Computed values

CH$_2$CHCCH adsorbed on the Al-terminated NiAl(100) surface by r²SCAN+rVV10//rev-vdW-DF2 (remark: the same calculation in rev-vdW-DF2 missed its lab check on binding energies) -> ΔG$_{ads}$ (harmonic approximation, 200 °C, 10 Pa) -2.62 eV, ΔG$_{ads}$ (harmonic approximation, 300 °C, 10 Pa) -2.32 eV, ΔG$_{ads}$ (harmonic approximation, 400 °C, 10 Pa) -2.01 eV
adsorbed AlH$_2$(CH$_3$) on θ-CuAl$_2$(101) with mixed Al/Cu termination by r²SCAN+rVV10//rev-vdW-DF2 (remark: the same calculation in rev-vdW-DF2 missed its lab check on binding energies) -> ΔG$_{ads}$ (harmonic approximation, 200 °C, 10 Pa) -0.53 eV, ΔG$_{ads}$ (harmonic approximation, 300 °C, 10 Pa) -0.27 eV, ΔG$_{ads}$ (harmonic approximation, 400 °C, 10 Pa) -0.01 eV
CO$_2$ adsorbed on the Al-terminated Ni$_2$Al$_3$(10$\bar{1}$1) surface by optB88-vdW//rev-vdW-DF2 (remark: the same calculation in rev-vdW-DF2 missed its lab check on binding energies) -> ΔG$_{ads}$ (harmonic approximation, 200 °C, 10 Pa) -0.79 eV, ΔG$_{ads}$ (harmonic approximation, 300 °C, 10 Pa) -0.54 eV, ΔG$_{ads}$ (harmonic approximation, 400 °C, 10 Pa) -0.29 eV